* Li$_{2}$OsNbO$_{6}$ (R3, rhombohedral): HSE magnetization M 0.0 μ_B/atom
* Rb2Sn2O3 (Pmmn): GGA-PBE magnetization M 0.0 μ_B/atom
* GdRe$_{2}$SiC (Cmcm, orthorhombic): r²SCAN magnetization M 0.0 μ_B/atom
* NiZrS2 (C2/m): r2SCAN+rVV10 magnetization M 0.0 μ_B/atom
* V$_{2}$GeC MAX phase: r²SCAN magnetization M 0.0 μ_B/atom
* Ti$_{2}$N$_{2}$ICl (P2$_{1}$/m, monoclinic): r²SCAN magnetization M 0.0 μ_B/atom
* Rb$_{2}$HgGeTe$_{4}$ (I$\bar{4}$2m, tetragonal): r2SCAN+rVV10 magnetization M 0.0 μ_B/atom
* LaBiTe$_{3}$ (R3m, rhombohedral): r2SCAN+rVV10 magnetization M 0.0 μ_B/atom
* Hf2PtAl3 (P63/mmc): r²SCAN (remark: the magnetic order is undecided) magnetization M 0.1 μ_B/atom
* KCoO$_{2}$ (Cmcm, orthorhombic): r2SCAN+rVV10 magnetization M 0.0 μ_B/atom
* RbAlGe$_{3}$O$_{8}$ (P$\bar{1}$, triclinic): r2SCAN+rVV10 magnetization M 0.0 μ_B/atom
* Rh$_{10}$Pt$_{2}$As$_{3}$ (Cmmm, orthorhombic): r²SCAN (remark: the magnetic order is undecided) magnetization M 0.1 μ_B/atom